First-principles data

We ran HSE06 ΔSCF on r2SCAN+rVV10 geometries on a surface Hf atom (bonded to 4 F and O, and to 2 N of the adsorbate; 0.1 Å below the adsorbate-free surface's top heavy atom) beside intact adsorbed SiH(NMe2)3 on fluorinated monoclinic HfO2(-111), with 18.3 F per nm² (coverage 0.76 per nm²) (remark: its lab check passed, but had no case like this; the surface is metastable, as it has a lower form; a bond of the surface opens; less sure for a transition metal in a compound) and found that its core-level Hf 4f7/2 binding-energy shift (relative to the substrate's own line) is 1.11 eV.